Computed values

r2SCAN+rVV10 and HSE06 run on VPS4 in C2/m (remark: has imaginary modes) finished: clamped-ion dielectric permittivity ε(∞) = 6.22, RI = 2.49, n_max − n_min = 0.732, reflectivity below the band gap = 0.183, electronic dipole polarizability = 18.7 Å³ per formula unit, highest longitudinal-optic (LO) polar mode frequency = 606 cm-1
r2SCAN+U and HSE06 run on Mn2FeCr3O8 in R-3m finished: clamped-ion dielectric permittivity ε(∞) = 4.66, ionic permittivity = 6.18, RI = 2.16, n_max − n_min = 0.022, reflectivity below the band gap = 0.135, electronic dipole polarizability = 19.9 Å³ per formula unit
DFT (r2SCAN) run on Ba3ZnSi2 in P2_1/c finished: clamped-ion dielectric permittivity ε(∞) = 11.6, ionic permittivity = 11.5, RI = 3.41, n_max − n_min = 0.341, reflectivity below the band gap = 0.298, electronic dipole polarizability = 42.1 Å³ per formula unit
hybrid DFT (HSE06) run on CH3Cl3Te in P2_1/c finished: clamped-ion dielectric permittivity ε(∞) = 3.43, RI = 1.85, n_max − n_min = 0.219, reflectivity below the band gap = 0.089, electronic dipole polarizability = 15.7 Å³ per formula unit
DFT (r2SCAN) run on GaAl(PO4)2 in C2 finished: clamped-ion dielectric permittivity ε(∞) = 2.30, ionic permittivity = 1.95, RI = 1.52, n_max − n_min = 0.008, reflectivity below the band gap = 0.042, electronic dipole polarizability = 12.4 Å³ per formula unit
DFT (r2SCAN) run on Sr2ZnZrS5 in Cmc21 finished: clamped-ion dielectric permittivity ε(∞) = 6.00, ionic permittivity = 19.2, RI = 2.45, n_max − n_min = 0.238, reflectivity below the band gap = 0.176, electronic dipole polarizability = 30.8 Å³ per formula unit
DFT (r2SCAN) run on Pr2Ti2O5S2 in I4/mmm finished: clamped-ion dielectric permittivity ε(∞) = 6.20, RI = 2.49, n_max − n_min = 0.015, reflectivity below the band gap = 0.182, electronic dipole polarizability = 26.5 Å³ per formula unit, highest longitudinal-optic (LO) polar mode frequency = 1027 cm-1
hybrid DFT (HSE06) run on TiSnO4 in Cm finished: clamped-ion dielectric permittivity ε(∞) = 4.69, RI = 2.17, n_max − n_min = 0.188, reflectivity below the band gap = 0.136, electronic dipole polarizability = 8.94 Å³ per formula unit
DFT (r2SCAN) run on Ta2FePdSn2 in I-42d finished: clamped-ion dielectric permittivity ε(∞) = 21.1, ionic permittivity = 11.6, RI = 4.59, n_max − n_min = 0.009, reflectivity below the band gap = 0.412, electronic dipole polarizability = 23.2 Å³ per formula unit
hybrid DFT (HSE06) run on CaSc2HfS6 in R3 finished: clamped-ion dielectric permittivity ε(∞) = 6.22, RI = 2.49, n_max − n_min = 0.016, reflectivity below the band gap = 0.183, electronic dipole polarizability = 33.7 Å³ per formula unit
hybrid DFT (HSE06) run on sodalite-type Sr4Al6WO16 in I-43m finished: clamped-ion dielectric permittivity ε(∞) = 2.53, RI = 1.59, n_max − n_min = 0.000, reflectivity below the band gap = 0.052, electronic dipole polarizability = 34.9 Å³ per formula unit
hybrid DFT (HSE06) run on SrCo4O8 in C2/m finished: clamped-ion dielectric permittivity ε(∞) = 5.23, RI = 2.29, n_max − n_min = 0.893, reflectivity below the band gap = 0.153, electronic dipole polarizability = 22.4 Å³ per formula unit